crystal	system	method	remark	spectral weight retained by the unfolded band at EF [%]	Br-derived fraction of the band at the Fermi level EF [%]	contribution of the replaced host atom to the band at the Fermi surface before doping [%]
2H-WSe2 (space group P63/mmc) doped with 2.0×10²¹ cm⁻³ bromine occupying 6.25% of the selenium sites	bulk layered structure, periodically repeated neutral impurities, r2SCAN+rVV10 lattice of the pure host, spin-orbit coupling not included	HSE06 on r²SCAN+rVV10 geometries	not checked against measurements; the band is ill-defined at some k-points	65	4.0	2.3